Calculated properties

Formula, Space group, Method, Remark, Result
V5P3, "P63/mcm, No. 193", RPBE//rev-vdW-DF2, not checked against measurements, "ΔfH at T = 298 K, harmonic, referenced to V(s) + black P -0.779 eV/atom"
Ir4Si5, P21/m, r2SCAN+rVV10//rev-vdW-DF2, -, enthalpy of formation at 298 K (harmonic approximation) -0.705 eV/atom
CdCl2-type cobalt chloride, -, r2SCAN+rVV10//rev-vdW-DF2, not checked against measurements; open d shells are described poorly without a U, "harmonic-phonon reaction enthalpy for formation from solid Co and Cl2 gas (298 K, 1 bar) -1.095 eV/atom"
Ni2H, P-3m1, rev-vdW-DF2, not checked against measurements, "harmonic-phonon reaction enthalpy for formation from solid Ni and H2 gas (298 K, 1 bar) -0.005 eV/atom"
WCl6, R-3, rev-vdW-DF2, not checked against measurements; has imaginary modes, "harmonic-phonon reaction enthalpy for formation from solid W and Cl2 gas (298 K, 1 bar) -1.022 eV/atom"
Ti2P, P-62m, RPBE//rev-vdW-DF2, not checked against measurements, "ΔfH at T = 298 K, harmonic, referenced to Ti(s) + black P -1.050 eV/atom"
hexagonal WC, P-6m2, r2SCAN+rVV10//rev-vdW-DF2, not checked against measurements, enthalpy of formation at 298 K (harmonic approximation) -0.228 eV/atom
α-tantalum hemicarbide, -, optB88-vdW//rev-vdW-DF2, not checked against measurements, enthalpy of formation at 298 K (harmonic approximation) -0.638 eV/atom
molybdenum tetrabromide (MoBr4), "C2/m, No. 12", rev-vdW-DF2, not checked against measurements; open d shells are described poorly without a U, "harmonic-phonon reaction enthalpy for formation from solid Mo and Br2 gas (298 K, 1 bar) -0.762 eV/atom"
NiAl3, Pnma, r2SCAN+rVV10//rev-vdW-DF2, -, enthalpy of formation at 298 K (harmonic approximation) -0.403 eV/atom
rock-salt HfC, Fm-3m, rev-vdW-DF2, not checked against measurements, enthalpy of formation at 298 K (harmonic approximation) -1.042 eV/atom
γ-Co2Zn11, -, r2SCAN+rVV10//rev-vdW-DF2, not checked against measurements, enthalpy of formation at 298 K (harmonic approximation) -0.074 eV/atom
tungsten(II) chloride (WCl2), "Cmce, No. 64", optB88-vdW//rev-vdW-DF2, not checked against measurements, "harmonic-phonon reaction enthalpy for formation from solid W and Cl2 gas (298 K, 1 bar) -0.909 eV/atom"
vanadium tetrachloride (VCl4), "P21/c, No. 14", optB88-vdW//rev-vdW-DF2, not checked against measurements; open d shells are described poorly without a U, "harmonic-phonon reaction enthalpy for formation from solid V and Cl2 gas (298 K, 1 bar) -1.364 eV/atom"
tetragonal zinc diphosphide, -, optB88-vdW//rev-vdW-DF2, not checked against measurements, "ΔfH at T = 298 K, harmonic, referenced to Zn(s) + black P -0.270 eV/atom"
ScZn12, "I4/mmm, No. 139", optB88-vdW//rev-vdW-DF2, not checked against measurements, enthalpy of formation at 298 K (harmonic approximation) -0.127 eV/atom
distorted rutile molybdenum dioxide, -, optB88-vdW//rev-vdW-DF2, not checked against measurements, "harmonic-phonon reaction enthalpy for formation from solid Mo and O2 gas (298 K, 1 bar) -2.175 eV/atom"
niobium pentaiodide (NbI5), "P-1, No. 2", RPBE//rev-vdW-DF2, not checked against measurements; has imaginary modes, "harmonic-phonon reaction enthalpy for formation from solid Nb and I2 gas (298 K, 1 bar) -0.409 eV/atom"
palladium silicide (Pd2Si), "P-62m, No. 189", rev-vdW-DF2, counts from a falsely ferromagnetic state of an element, enthalpy of formation at 298 K (harmonic approximation) -0.671 eV/atom
pentatitanium trisilicide (Ti5Si3), "P63/mcm, No. 193", RPBE//rev-vdW-DF2, -, enthalpy of formation at 298 K (harmonic approximation) -0.753 eV/atom
Ni5P2, P63cm, rev-vdW-DF2, not checked against measurements; has imaginary modes, "ΔfH at T = 298 K, harmonic, referenced to Ni(s) + black P -0.455 eV/atom"
L12 NbZn3, -, optB88-vdW//rev-vdW-DF2, not checked against measurements, enthalpy of formation at 298 K (harmonic approximation) -0.162 eV/atom
FeB-type hafnium monosilicide, -, r2SCAN+rVV10//rev-vdW-DF2, -, enthalpy of formation at 298 K (harmonic approximation) -0.883 eV/atom
triniobium octachloride (Nb3Cl8), "P-3m1, No. 164", r2SCAN+rVV10//rev-vdW-DF2, not checked against measurements; open d shells are described poorly without a U, "harmonic-phonon reaction enthalpy for formation from solid Nb and Cl2 gas (298 K, 1 bar) -1.638 eV/atom"